ReNaKH9 [Pnma, no. 62] by hybrid DFT (HSE06) → calculated bandgap energy 6.68 eV
C17H13F4NO [P-1, no. 2] by r2SCAN+rVV10 → calculated bandgap energy 2.90 eV
AgAsSe2 [R-3m] by hybrid DFT (HSE06) → calculated bandgap energy 0.38 eV; vs experimental value: AgAsSe2 (rocksalt (B1), Fm-3m): band gap 0.9 eV
Ga3Rb2CsF12 [R-3m, no. 166] by hybrid DFT (HSE06) → calculated bandgap energy 7.60 eV
La4SnSiTe2 [P2/m] by hybrid DFT (HSE06) → calculated bandgap energy 0.00 eV
C18H17Cl2NO5 [P1, no. 1] by hybrid DFT (HSE06) → calculated bandgap energy 2.44 eV
SnMg2CaCl8 [P2/m, no. 10] by hybrid DFT (HSE06) → calculated bandgap energy 4.33 eV
AsSe [P-3m1, no. 164] by r2SCAN+rVV10 → calculated bandgap energy 0.00 eV; vs experimental value: AsSe (amorphous): optical gap 1.55 eV (298 K, photon energy where absorption coefficient is about 8 cm-1, optical transmission)
CoCsCl3 [P6_3/mmc, no. 194] by hybrid DFT (HSE06) → calculated bandgap energy 4.35 eV
C4H4BrCsN2O3 [P2_1/c, no. 14] by r2SCAN+rVV10 → calculated bandgap energy 3.53 eV
C16H12O2S9 [P-1, no. 2] by r2SCAN+rVV10 → calculated bandgap energy 1.17 eV
CaN6 [Fddd, no. 70] by GW (G₀W₀@r2SCAN) → calculated bandgap energy 6.69 eV
BiCoSb [Pmn2_1, no. 31] by hybrid DFT (HSE06) → calculated bandgap energy 0.00 eV
SnAu2Pd9 [P4/mmm, no. 123] by DFT (r2SCAN) → calculated bandgap energy 0.00 eV
MoTaCrO6 [C2/c, no. 15] by hybrid DFT (HSE06) → calculated bandgap energy 1.23 eV
ErCo3P2 [Pmmn] by DFT (r2SCAN) (remark: 4f levels left out) → calculated bandgap energy 0.00 eV
Ti2Ce2SiO9 [C2/m, no. 12] by hybrid DFT (HSE06) → calculated bandgap energy 2.04 eV
AlV12Sb3 [Pmmm, no. 47] by DFT (r2SCAN) → calculated bandgap energy 0.00 eV
ZnSnSbAs [Cc] by GW (G₀W₀@HSE06) → calculated bandgap energy 0.59 eV
B1 LiH by hybrid DFT (HSE06) → calculated bandgap energy 3.97 eV
CdIn2Br2Cl2 [C2/m] by hybrid DFT (HSE06) → calculated bandgap energy 2.88 eV
BaI2·2H2O [C2/c, no. 15] by hybrid DFT (HSE06) → calculated bandgap energy 4.81 eV
PaRb2F7 [C2/c, no. 15] by hybrid DFT (HSE06) → calculated bandgap energy 6.40 eV
YCe2Cs3Se6 [C2/m, no. 12] by hybrid DFT (HSE06) → calculated bandgap energy 2.83 eV
MgCu2Si [Cmcm] by DFT (r2SCAN) → calculated bandgap energy 0.00 eV
C12H12MnN10O2 [P2_1/c, no. 14] by r2SCAN+rVV10 → calculated bandgap energy 1.52 eV
NpCoSr2O6 [P2_1/c, no. 14] by hybrid DFT (HSE06) → calculated bandgap energy 3.05 eV
Cu2BaSiSeS3 [P1, no. 1] by hybrid DFT (HSE06) → calculated bandgap energy 2.77 eV
AuGe13Si17P [Pm] by hybrid DFT (HSE06) → calculated bandgap energy 0.00 eV
SnInMn4C2 [P-6m2, no. 187] by DFT (r2SCAN) → calculated bandgap energy 0.00 eV
NaZnSiO3(OH) [P212121] by hybrid DFT (HSE06) → calculated bandgap energy 5.38 eV
Fe2NiInN [P4/mmm] by hybrid DFT (HSE06) → calculated bandgap energy 0.00 eV